Calculated properties

* tetragonal K4TlF5 (space group I4), on the lattice of Rb4TlF5: DFT-PBEsol theoretical band gap 4.3 eV
* tetragonal Ti2RhNi (space group P4/mmm), on the lattice of Sc2RhNi: DFT-r2SCAN density of states within about 0.2 eV of the Fermi level 1.471 states/eV per atom, mean Fermi velocity 2.582 10⁵ m/s
* orthorhombic Be2HgSSe2 (space group Cmc21): PBE0 volume 19 Å³ per atom
* hexagonal VFeSb (space group P63/mmc): WC density of states within about 0.2 eV of the Fermi level 1.331 states/eV per atom
* CsRb3H4Se4 (space group P1), -1% uniaxial strain along [100]: WC theoretical band gap 2.6 eV
* Ca3Ta2O8 (space group R-3m): DFT (LDA) formation energy -3.4 eV per atom
* trigonal RbHgAlF6 (space group P312): HISS+SOC mean electron effective mass 0.81 electron masses
* Cs2BrClF4 (space group P2/m): PET-MAD-S 1.6 (machine-learned potential) bulk modulus 14 GPa
* AlB2 (space group P6/mmm), +1% uniaxial strain along [0001], other dimensions held: MACE-MPA-0 (machine-learned potential) energy relative to the unstrained cell 0.895 meV/atom, uniaxial stress, positive in tension 3.373 GPa
* NaPbIrH6 (space group F-43m): LC-ωPBE Poisson's ratio (Hill average) 0.340, longitudinal speed of sound in a polycrystal 3.148 km/s, transverse speed of sound in a polycrystal 1.551 km/s, elastic Debye temperature 231.4 K
* rhombohedral La2RuSe (space group R-3m): DFT-PBEsol lowest optical phonon at the zone centre (negative if imaginary) -92.37 cm⁻¹
* Co3Ni2 (space group C2/m): DFT-PBEsol volume 10 Å³ per atom